When As4 B5 Ga3 N4 in Cm is calculated with r2SCAN meta-GGA, the lattice parameter along the a axis is 20.83 Å, the cell length b is 2.973 Å and the cell parameter along the c axis is 6.548 Å. We ran r2SCAN meta-GGA on the (001) surface of TaNiGe in Pnma (14.2 Å film) and found that its E_vac − E_F is 4.33 eV. We ran DFT (PBEsol) on Hf4 Ni3 P8 in P-4m2 and found that its elastic constant C33 is 245.1 GPa, its elastic constant C44 is 95.74 GPa and its Poisson's ratio (Hill) is 0.284. We ran HSE06 hybrid DFT on K3 Rb5 Se8 Th2 in P1 and found that its E_form is -1.51 eV atom⁻¹. We ran HISS on the H1 La1 O1 (11-20) surface in R-3m (4.0 Å thick film) and found that its electron affinity is 0.96 eV. We ran DFT (PBEsol) on Si replacing C (6-fold site) in C2 Cr1 U1 in Pnma (on 1 of 16 sublattice sites) and found that its density of states within about 0.4 eV of the Fermi energy is 0.989 states/eV per atom. When the Al3 Co1 Pd2 (110) surface in P4/mmm (6.2 Å thick film) is calculated with DFT (PBEsol), the magnetization M is 0.05 μ_B/atom. When Mg replacing Bi in rhombohedral Ba2BiTaO6 (on 1 of 4 sublattice sites) is calculated with HSE06 hybrid DFT (remark: doubtful), the total magnetization of the cell is 0.249 μ_B and the max. atomic spin moment m_s is 0.018 μ_B.